r²SCAN+rVV10 run on trigonal ordered Cd0.5Zn0.5Se [P3m1] finished: E_form = -0.75 eV per atom
DFT-r2SCAN run on rhombohedral Li7TaO6 [R3] finished: E_form = -2.38 eV per atom
DFT-r2SCAN run on Ca2Fe2N3 [C2/m] finished: E_form = -0.73 eV per atom
r²SCAN+rVV10 run on trigonal La2GeI2 [P-3m1] finished: ε_s = 25.7